Simulation summary

PET-MAD-S 1.6 (machine-learned potential) gives Si$_{7}$C (P-43m) a shear modulus (Hill average) of 66.85 GPa, a Young's modulus (Hill average) of 165.8 GPa, an elastic constant C11 of 171.2 GPa, an elastic constant C12 of 73.55 GPa, an elastic constant C44 of 82.49 GPa and a Poisson's ratio (Hill average) of 0.240.

LDA predicts that Sn4S2SeTe (Pm) has a calculated band gap of 0.4 eV.

HSEsol predicts that Cu$_{2}$BrI (Pmc2$_{1}$) (fixed Cu$_{2}$ClI cell) has a calculated smallest direct gap of 2.328 eV.

PBEsol predicts that CdMg$_{3}$S$_{3}$Te (P3m1) has a mean electron mass of 0.20 m_e.